Simulation summary

## Br-doped β-Ga2O3 (C2/m, 5.56% of O sites substituted, 3.2×10²¹ cm⁻³), periodic array of neutral dopants, site beside 3 Ga (1 of them tetrahedral), at the undoped r2SCAN lattice, no spin-orbit coupling
LAK on r²SCAN geometries results
remark: the same calculation in HSE06 missed its lab check; forms that distort the whole host were lower
theoretical Δ(EC − EV) of the pristine host with the same density n of jellium-compensated electrons: -0.023 eV
increase in the optical gap ΔEg,opt (undoped host, equal electron density in jellium): 1.880 eV
electron optical mass in the jellium-doped pure host at equal carrier density: 0.585 m_e
unscreened Drude plasma energy with the dopants replaced by jellium at the same free-electron density: 2.73 eV

## ZnO (P63mc) with Zr on 2.08% of the Zn sites (8.8×10²⁰ cm⁻³), periodic array of neutral dopants, at the undoped r2SCAN lattice, no spin-orbit coupling
HSE06 on r²SCAN geometries results
remark: this method missed its lab check
theoretical Δ(EC − EV) of the pristine host with the same density n of jellium-compensated electrons: -0.192 eV
increase in the optical gap ΔEg,opt (undoped host, equal electron density in jellium): 1.503 eV
electron optical mass in the jellium-doped pure host at equal carrier density: 0.479 m_e
unscreened Drude plasma energy with the dopants replaced by jellium at the same free-electron density: 2.25 eV

## fluorine-doped SnO2 (space group P42/mnm) with 2.08% of the oxygen substituted (1.1×10²¹ dopant atoms/cm³), periodic array of neutral dopants, at the undoped r2SCAN lattice, no spin-orbit coupling
r²SCAN results
remark: the same calculation in HSE06 missed its lab check
theoretical Δ(EC − EV) of the pristine host with the same density n of jellium-compensated electrons: -0.007 eV
increase in the optical gap ΔEg,opt (undoped host, equal electron density in jellium): 1.483 eV
electron optical mass in the jellium-doped pure host at equal carrier density: 0.405 m_e
unscreened Drude plasma energy with the dopants replaced by jellium at the same free-electron density: 1.98 eV

## 4H-SiC (P63mc) with Al on 2.08% of the Si sites (1.0×10²¹ cm⁻³), periodic array of neutral dopants, site beside 4 C (hexagonal), at the undoped r2SCAN lattice, site symmetry 3m, no spin-orbit coupling
TASK on r²SCAN geometries results
remark: the same calculation in HSE06 missed its lab check; another form is close in energy, and other methods may prefer it
theoretical carrier-induced bandgap shift at matched hole density (undoped host, uniform neutralising background): 0.027 eV
optical effective mass of the undoped host with the same number of holes in a jellium background: 1.02 m_e
bare plasma frequency ωp of the pristine host at equal hole density in a uniform neutralising background: 1.16 eV

## GaN:Be (P63mc, [Be] = 1.2×10²¹ cm⁻³, 2.78% of Ga sites), periodic array of neutral dopants, at the undoped r2SCAN lattice, no spin-orbit coupling
TASK on r²SCAN geometries results
remark: the same calculation in HSE06 missed its lab check
theoretical carrier-induced bandgap shift at matched hole density (undoped host, uniform neutralising background): 0.035 eV
blue shift of the absorption edge of the undoped host at the same hole concentration in jellium: 0.312 eV
optical effective mass of the undoped host with the same number of holes in a jellium background: 1.40 m_e
bare plasma frequency ωp of the pristine host at equal hole density in a uniform neutralising background: 1.10 eV

## InGaZnO4 in the R3m structure with 25% Zr occupancy of the Ga positions (dopant density 3.1×10²¹ cm⁻³), crystal with Ga and Zn in separate layers, periodic array of neutral dopants, at the undoped r2SCAN lattice, no spin-orbit coupling
r²SCAN results
remark: the same calculation in HSE06 missed its lab check
theoretical Δ(EC − EV) of the pristine host with the same density n of jellium-compensated electrons: -0.003 eV
increase in the optical gap ΔEg,opt (undoped host, equal electron density in jellium): 1.999 eV
electron optical mass in the jellium-doped pure host at equal carrier density: 0.656 m_e
unscreened Drude plasma energy with the dopants replaced by jellium at the same free-electron density: 2.54 eV

## ZnO:Zr (P63mc, [Zr] = 1.2×10²¹ cm⁻³, 2.78% of Zn sites), periodic array of neutral dopants, at the undoped r2SCAN lattice, no spin-orbit coupling
r²SCAN results
remark: the same calculation in HSE06 missed its lab check
theoretical Δ(EC − EV) of the pristine host with the same density n of jellium-compensated electrons: -0.050 eV
increase in the optical gap ΔEg,opt (undoped host, equal electron density in jellium): 1.854 eV
electron optical mass in the jellium-doped pure host at equal carrier density: 0.565 m_e
unscreened Drude plasma energy with the dopants replaced by jellium at the same free-electron density: 2.40 eV

## β-Ga2O3 (C2/m) containing Si_Ga defects at 9.5×10²⁰ cm⁻³ (2.5% of all Ga sites), periodic array of neutral dopants, site beside 4 O, at the undoped r2SCAN lattice, no spin-orbit coupling
r²SCAN results
remark: the same calculation in HSE06 missed its lab check
theoretical Δ(EC − EV) of the pristine host with the same density n of jellium-compensated electrons: -0.012 eV
increase in the optical gap ΔEg,opt (undoped host, equal electron density in jellium): 1.039 eV
electron optical mass in the jellium-doped pure host at equal carrier density: 0.425 m_e
unscreened Drude plasma energy with the dopants replaced by jellium at the same free-electron density: 1.76 eV

## F-43m SiGe host with phosphorus incorporated at 3.7% of the silicon lattice positions (8.7×10²⁰ cm⁻³), ordered alloy, periodic array of neutral dopants, at the undoped r2SCAN lattice, no spin-orbit coupling
r²SCAN results
remark: the same calculation in HSE06 missed its lab check
theoretical Δ(EC − EV) of the pristine host with the same density n of jellium-compensated electrons: -0.010 eV
electron optical mass in the jellium-doped pure host at equal carrier density: 0.376 m_e
unscreened Drude plasma energy with the dopants replaced by jellium at the same free-electron density: 1.78 eV

## GaN (P63mc) with Ge on 2.78% of the Ga sites (1.2×10²¹ cm⁻³), periodic array of neutral dopants, at the undoped r2SCAN lattice, no spin-orbit coupling
r²SCAN results
remark: the same calculation in HSE06 missed its lab check
theoretical Δ(EC − EV) of the pristine host with the same density n of jellium-compensated electrons: -0.023 eV
increase in the optical gap ΔEg,opt (undoped host, equal electron density in jellium): 1.509 eV
electron optical mass in the jellium-doped pure host at equal carrier density: 0.462 m_e
unscreened Drude plasma energy with the dopants replaced by jellium at the same free-electron density: 1.91 eV

## InGaZnO4 (R3m) with Hf on 4% of the Ga sites (4.9×10²⁰ cm⁻³), crystal with Ga and Zn in separate layers, periodic array of neutral dopants, at the undoped r2SCAN lattice, no spin-orbit coupling
TASK on r²SCAN geometries results
remark: the same calculation in HSE06 missed its lab check
theoretical Δ(EC − EV) of the pristine host with the same density n of jellium-compensated electrons: -0.011 eV
increase in the optical gap ΔEg,opt (undoped host, equal electron density in jellium): 0.714 eV
electron optical mass in the jellium-doped pure host at equal carrier density: 0.367 m_e
unscreened Drude plasma energy with the dopants replaced by jellium at the same free-electron density: 1.36 eV

## 4H-SiC (P63mc) with Sb on 1.56% of the Si sites (7.6×10²⁰ cm⁻³), periodic array of neutral dopants, site beside 4 C (hexagonal), at the undoped r2SCAN lattice, site symmetry 3m, no spin-orbit coupling
HSE06 on r²SCAN geometries results
remark: this method missed its lab check; another form is close in energy, and other methods may prefer it
theoretical Δ(EC − EV) of the pristine host with the same density n of jellium-compensated electrons: -0.026 eV
electron optical mass in the jellium-doped pure host at equal carrier density: 0.408 m_e
unscreened Drude plasma energy with the dopants replaced by jellium at the same free-electron density: 1.60 eV